| Compound | Symmetry | Method | Result | measured |
|---|---|---|---|---|
| Au3K3P2 | R-3m, no. 166 | r²SCAN+rVV10 | theoretical density 6.16 g/cm^3; E_hull (compound itself excluded from the hull) -42 meV per atom; cohesive energy (E_coh) 3.20 eV per atom | - |
| epsilon-tantalum nitride | P6/mmm, no. 191 | r2SCAN | calculated energy gap 0.00 eV | TaN (ε, hexagonal, P-62m): band gap = 0 eV (a metal, no gap) |